{"formula": "Cs2Cr7As6", "sg": "C2/m", "xc": "GGA-PBE", "largest atomic moment [μB]": 2.58, "magnetisation [T]": 0.00, "size of the spin polarisation at Fermi level [%]": 0.0, "lead of parallel spins over the best other order [meV per magnetic atom]": -9}
{"formula": "Rb3Mn4CuP4", "sg": "Amm2, #38", "xc": "r²SCAN", "largest atomic moment [μB]": 4.02, "magnetisation [T]": 0.00, "size of the spin polarisation at Fermi level [%]": 82, "lead of parallel spins over the best other order [meV per magnetic atom]": -280}
{"formula": "FeMoN2", "sg": "P63/mmc, #194", "xc": "r²SCAN", "largest atomic moment [μB]": 3.35, "magnetisation [T]": 0.00, "size of the spin polarisation at Fermi level [%]": 0.0, "lead of parallel spins over the best other order [meV per magnetic atom]": -28}
{"formula": "KRuIrO6", "sg": "P312, #149", "xc": "r²SCAN", "largest atomic moment [μB]": 1.16, "magnetisation [T]": 0.00}
{"formula": "Lu2Ru3Zn", "sg": "P63/mmc, #194", "xc": "r²SCAN", "largest atomic moment [μB]": 0.74, "magnetisation [T]": 0.22, "size of the spin polarisation at Fermi level [%]": 16, "lead of parallel spins over the best other order [meV per magnetic atom]": 5}
{"formula": "CsPt2O6", "sg": "Fd-3m", "xc": "r²SCAN", "remark": "the magnetic order is undecided", "largest atomic moment [μB]": 0.41, "magnetisation [T]": 0.27, "size of the spin polarisation at Fermi level [%]": 75, "lead of parallel spins over the best other order [meV per magnetic atom]": 4}
{"formula": "Tl2CuCoCl6", "sg": "I4/m, #87", "xc": "r2SCAN+U+rVV10", "remark": "the magnetic order is undecided", "largest atomic moment [μB]": 2.58, "magnetisation [T]": 0.10, "lead of parallel spins over the best other order [meV per magnetic atom]": 0.0}
{"formula": "Ba3FeNb2O9", "sg": "P-3m1, #164", "xc": "r2SCAN+U", "largest atomic moment [μB]": 3.51, "magnetisation [T]": 0.00, "lead of parallel spins over the best other order [meV per magnetic atom]": -2}